ωB97M-V/SMD//B3LYP-D4 with no outer waters run on aqueous-phase [Bi(C2H8N2)(OH)(H2O)4]2+, distorted pentagonal bipyramidal, singlet, ligand bound by 2 amine N; ligand, in any protonation state: ethylenediamine finished: lowest bismuth–amine N Wiberg bond order = 0.42, greatest Bi–amino N bond order (Wiberg) to the ligand = 0.44, bond order between bismuth and coordinated OH⁻ from Wiberg analysis = 0.66, lowest Wiberg index between bismuth and an aqua ligand = 0.09, largest Wiberg index between bismuth and any aqua ligand = 0.17